First-principles data

Crystal	Space group	Functional	Density of states within about 0.2 eV of the Fermi level [states/eV per atom]	Spin polarisation near the Fermi level [%]	Largest spin moment on one atom [μB]
EuCa2Sn4	Immm	BLYP+U	0.460	5.73	6.764
Mn2Pd4InBi	R-3m, rhombohedral	HSE06	0.286	-8.65	4.526